Calculated properties

crystal & system & functional & remark & result \\
\hline
zinc-blende CdS & H-for-S substitution ($\mathrm{H_{S}}$) & DD-RSH-CAM & - & nearest-neighbour distance d$_{NN}$ of H (neighbour: Cd), charge +1 1.98 Å; H dopant offset from the lattice site at q = +1 0.68 Å; nearest-neighbour distance d$_{NN}$ of H (neighbour: Cd), charge -1 1.84 Å; H dopant offset from the lattice site at q = -1 1.62 Å \\
clean Ru(0001) & band of the skeletal bend at N bonded to two C, Hf and Ru (the lower in wavenumber of 2 such; one mode per cell) at the reacting site after the step Hf(NMe2)4 → Hf(NMe2)3* + NMe2*, simulation cell of 1.0 nm² & r²SCAN+rVV10 & not checked against measurements; the product may have lower forms & IR intensity per cell with the field normal to the surface 1.1 km/mol \\
layered-hexagonal GaN with zero layer buckling imposed & unstrained & r²SCAN+rVV10 & not checked against measurements & total energy relative to the wurtzite structure 490.2 meV per formula unit \\
interstitial O at the coincidence interface of tetragonal MoSi2(110) with bcc Ta(110) & one solute per 1.06 nm² of interface, lattice-matched at 3:7 surface cells with a 24.7° twist, mismatch strain of 1.4% and -3.1% taken up by Ta & DFT (PBEsol) & the same calculation in r2SCAN missed its lab check; an idealized interface, with no sites tried inside the Ta; the conductor would break within itself first & Rice-Wang change in cleavage work per impurity atom (negative when embrittling), impurity left on the MoSi$_2$ side of the cleaved interface 0.31 eV \\
methylated amorphous SiO2 (a model of SiOCH), with 2.8 Si-CH3 and 1.4 OH per nm² & MoCl5 adsorbed, 1.45 nm² cell & rev-vdW-DF2//r²SCAN+rVV10 & not checked against measurements; one patch of a glass that a learned potential made; the slab may have a lower form & molecular adsorption energy (negative if bound) -0.65 eV \\
Te-I & P interstitial ($\mathrm{P_{i}}$) & r²SCAN+rVV10 with HSE06 band edges & an unsure finite-size correction; a lower state may be missing; spin-orbit coupling matters here, and is left out; a charge may not be stable; this method missed its lab check & E(+/3+) - E$_{VBM}$ 0.10 eV; E$_{CBM}$ - E(+/3+) 0.51 eV; E(0/+) - E$_{VBM}$ 0.35 eV; donor ionization energy (0/+) 0.26 eV; acceptor ionization energy (-/0) 0.40 eV; E$_{CBM}$ - E(-/0) 0.21 eV \\
the aqueous conversion of [Hf(HO2)2(O2)(OH)2]²⁻ (distorted pentagonal bipyramidal, singlet, ligand bound by 4 O and 1 OH, protonated at O and coordinated O) to [Hf(HO2)(O2)2(OH)]²⁻ (pentagonal bipyramidal, singlet, ligand bound by 5 O and 1 OH, protonated at coordinated O) & balanced by liquid water; ligand, in any protonation state: peroxide & LC-ωPBE-D3(BJ)/SMD//B3LYP-D4 with no outer waters & not checked against measurements & ΔG° at 25 °C -1.4 kJ/mol \\
the gas-phase dissociative electron attachment e⁻ + TiFCl2 → TiCl2 + F⁻ & - & B2GP-PLYP-D3(BJ)//ωB97X-D3(BJ) & not checked against measurements & thermodynamic threshold (T = 0 K) 2.67 eV \\
non-crystalline In–Ga–Zn oxide with [In]:[Ga]:[Zn] = 3:1:1 & O atom (bonded to 3 In at 2.06 to 2.14 Å), undefected host, quenched structure no. 1 & r²SCAN with semicore states & such values missed their lab check; a learned potential made the glass & ¹⁷O quadrupole coupling C_Q (eQV_zz/h) 5.07 MHz \\
a-HfO$_2$ (6.7 OH/nm²) & reaction O-H* + MoO2Cl2 → O-MoOCl2(OH)*, supercell area of 1.19 nm² & r²SCAN+rVV10 & one patch of a glass that a learned potential made & net Bader charge of the reacting Mo atom at the TS 2.61 e \\
a-InGaZnO$_4$ model prepared by cooling at 3 K/ps & O atom (bonded to 2 In and 1 Ga; to 1 In, 1 Ga and 1 Zn without the defect; 2.98 Å from the defect) at an O vacancy holding one H (charge +1; as H on metal; the missing O was bonded to 2 In and 1 Zn; nearest metals Zn at 2.1 Å, In at 2.1 Å, In at 2.1 Å, Ga at 3.0 Å and Zn at 3.5 Å) & LAK on r²SCAN geometries & such values missed their lab check; a learned potential made the glass & ¹⁷O quadrupole coupling C_Q (eQV_zz/h) 5.07 MHz \\
beta-Si$_3$N$_4$ & C-Ti pair ($\mathrm{C_{N}}$–$\mathrm{Ti_{Si}}$), charge -1, on the N site with 3 Si at 1.73 to 1.74 Å, atom: Ti with 1 C at 1.86 Å and 3 N at 1.91 Å, part of the defect & r²SCAN ΔSCF & such values missed their lab check, which had only other elements & Ti 2p XPS chemical shift vs. Ti on the Si site (q = 0) -1.75 eV; initial-state Ti 2p binding-energy shift with respect to the Ti_Si defect with charge 0 -1.70 eV; final-state component of the Ti 2p CLS (vs. Ti_Si with q = 0) -0.05 eV \\